Compound & Space group & System & Method & Remark & Result \\
\hline
3C-silicon carbide & - & Si self-interstitial (Si_i), net spin 1 μB at charge +3 and 2 μB at charge +2 & DD-r2SCAN & the spin is unsure; depends on the cell's size & (+3/+2) thermodynamic transition level above the valence band edge 1.95 eV; (+3/+2) thermodynamic transition level below the conduction band edge 0.65 eV \\
wurtzite zinc(II) oxide & - & As substitutional on O (As_O), net spin 2 μB at charge +1 and 1 μB at charge 0 & HSE & - & (+1/0) thermodynamic transition level above the valence band edge 1.35 eV; (+1/0) thermodynamic transition level below the conduction band edge 1.20 eV \\
interstitial Rh in amorphous Sc2O3 & - & mean over cells' lowest sites & r2SCAN+rVV10 on r2SCAN geometries & not checked against measurements; a learned potential made the glass & (+3/+2) thermodynamic transition level above the valence band edge 1.54 eV; (+2/+1) thermodynamic transition level above the valence band edge 1.81 eV; (+1/0) thermodynamic transition level above the valence band edge 2.73 eV; (0/-1) thermodynamic transition level above the valence band edge 2.77 eV \\
MgAl2O4 spinel & Fd-3m & Sn on Mg's site & HSE & the host's gap may be too narrow & (+2/+1) thermodynamic transition level above the valence band edge 4.10 eV; (+2/+1) thermodynamic transition level below the conduction band edge 3.08 eV; (+1/0) thermodynamic transition level above the valence band edge 4.54 eV; (+1/0) thermodynamic transition level below the conduction band edge 2.64 eV \\
cubic scandia & Ia-3 & Al substitutional on Sc next to a F substitutional on O (Al_Sc–F_O), in its lowest form at each charge & DD-r2SCAN & not checked against measurements & (0/-1) thermodynamic transition level above the valence band edge 6.06 eV; pressure derivative of the (0/-1) level position above the valence-band maximum 17 meV/GPa; pressure coefficient of the energy separation from the (0/-1) level up to the CBM -9 meV/GPa \\
wurtzite aluminum nitride & P6_3mc & Al antisite on the N site (Al_N), net spin 0 μB at charge +4 and 1 μB at charge +3 & HSE & the same atoms are lower as another defect; one charge is never the lowest (negative U); an unsure charge correction & (+4/+3) thermodynamic transition level above the valence band edge 2.52 eV; (+4/+3) thermodynamic transition level below the conduction band edge 3.07 eV \\
HfZrO4 & Pc & Ga on Hf's site next to a vacancy of O, on the O site with 2 Hf + 1 Zr neighbours at a mean 2.11 Å, net spin 1 μB at charge +2 and 0 μB at charge +1 & HSE & the host itself traps this carrier about as well & (+2/+1) thermodynamic transition level above the valence band edge 0.52 eV; (+2/+1) thermodynamic transition level below the conduction band edge 5.10 eV \\
GaAl7N8 & Cm & vanadium substitutional on Ga, an ordered alloy & HSE & less sure for a partly filled d or f shell; the host's gap may be too narrow; this method missed its lab check & (+2/+1) thermodynamic transition level above the valence band edge 1.27 eV; (+2/+1) thermodynamic transition level below the conduction band edge 3.96 eV; (+1/0) thermodynamic transition level above the valence band edge 2.25 eV; (+1/0) thermodynamic transition level below the conduction band edge 2.98 eV; (0/-1) thermodynamic transition level above the valence band edge 4.63 eV; (0/-1) thermodynamic transition level below the conduction band edge 0.60 eV \\
BiSbTe3 & P2/m & F interstitial (F_i), an ordered alloy & HSE & an unsure finite-size correction; a lower state may be missing; spin-orbit coupling matters here, and is left out; this method missed its lab check & (+1/-1) thermodynamic transition level above the valence band edge 0.12 eV; (+1/-1) thermodynamic transition level below the conduction band edge 0.52 eV \\
2H-molybdenum diselenide & - & Ag substitutional on Mo (Ag_Mo) & DD-RSH-CAM & less sure for a partly filled d or f shell; a charge may not be stable & (-1/-2) thermodynamic transition level above the valence band edge 1.10 eV; (-1/-2) thermodynamic transition level below the conduction band edge 0.28 eV \\
magnesia & Fm-3m & Li substitutional on Mg next to a N substitutional on O (Li_Mg–N_O), in its lowest form at each charge & HSE & not checked against measurements & (0/-1) thermodynamic transition level above the valence band edge 1.71 eV; pressure derivative of the (0/-1) level position above the valence-band maximum 4 meV/GPa; pressure coefficient of the energy separation from the (0/-1) level up to the CBM 60 meV/GPa \\
monoclinic gallium(III) oxide & - & Fe substitutional on Ga next to a H interstitial (Fe_Ga–H_i), on the Ga site with 6 O neighbours at a mean 2.00 Å, net spin 5 μB at charge +1 and 4 μB at charge 0, in a metastable form at charge +1 & HSE & - & (+1/0) thermodynamic transition level above the valence band edge 3.05 eV; (+1/0) thermodynamic transition level below the conduction band edge 1.15 eV \\